Q: What does DFT-LDA give for LaTiSc2O6 in R3, No. 146 (remark: doubtful: it includes the strain energy of another functional's geometry)?
A: The formation energy is -3.6 eV per atom.

Q: What does WC give for In2Pd5 in Cccm, No. 66 (remark: doubtful: it includes the strain energy of another functional's geometry)?
A: The formation energy is -0.4 eV per atom.

Q: What does r2SCAN meta-GGA give for Au5PtRuFe in Pmm2, No. 25?
A: The formation energy is 0.2 eV per atom.

In the lab, HgSe (F-43m) shows a formation enthalpy of -10.4 kcal/mol (298 K).
Q: What does DFT (PBEsol) give for rock-salt HgSe (started as I4/mmm)?
A: The formation energy is -0.1 eV per atom.

Task: estimate the SevenNet-0 (machine-learned potential) result for PtLaSi2 in Cmcm, No. 63.
Answer: formation energy -1.1 eV per atom

Task: estimate the r2SCAN meta-GGA result for CoIrVGe in P4mm, No. 99.
Answer: formation energy -0.1 eV per atom

In the lab, CoSi2 (Fm-3m) shows a formation enthalpy of -24.6 kcal/mol, or -0.356 eV/atom (298 K).
Task: estimate the OFR2 result for CoSi2 in C2/m, No. 12.
Answer: formation energy -0.3 eV per atom

Q: What does DFT (PBEsol) give for YCrPd6 in P4/mmm (remark: not the ground state)?
A: The formation energy is -0.4 eV per atom.

Measurements on WOBr3 (phase not stated) find a formation enthalpy of -527 kJ/mol (single crystal).
Q: What does r²SCAN+rVV10 give for WOBr3 in C2/m, No. 12?
A: The formation energy is -1.2 eV per atom.

Task: estimate the SevenNet-0+D3(BJ) (machine-learned potential) result for Bi4Ba5 in Cmce, No. 64.
Answer: formation energy -1.0 eV per atom

Task: estimate the r2SCAN meta-GGA result for Cu4Al in I4/m.
Answer: formation energy -0.2 eV per atom

Task: estimate the HSE06 hybrid DFT result for Ge7Si2C3 in P3m1 (remark: doubtful: it includes the strain energy of another functional's geometry).
Answer: formation energy 0.5 eV per atom